Crystal & Space group & Functional & Maximum atom-resolved spin moment [μB] \\
\hline
CoMnFeO4 & C2/c & DFT (r2SCAN) & 4.080 \\
rhombohedral Sr$_{2}$VTeO$_{6}$ & R-3m & DFT (r2SCAN) & 2.520 \\